First-principles data

| Compound | Space group | System | Theory | Remark | Result |
|---|---|---|---|---|---|
| Ga₃N₂P | Cmc2₁ | (010) face, 8.8 Å thick | r2SCAN+D4 | - | surface energy σ 1.42 J m-2 |
| tin disulfide (SnS₂) | - | antimony substitutional on sulfur in a sheet, site fraction 1/24 | DFT-PBEsol | - | computed largest energy gap near the Fermi level 0.737 eV; computed E_gap (HOMO-LUMO) 0.000 eV |
| ScTi3 | Cmcm | (001) surface, 9.3 Å film | DFT (r2SCAN) | - | density of states within about 0.2 eV of the Fermi energy 1.434 states/eV per atom |
| K₃ZrTa₂O₉ | P3̄m1 | neutral tantalum vacancy, supercell size: 30 atoms, reference: pure elements | hybrid DFT (HSE06) | doubtful: it includes the strain energy of another functional's geometry | formation energy E_f 20.34 eV |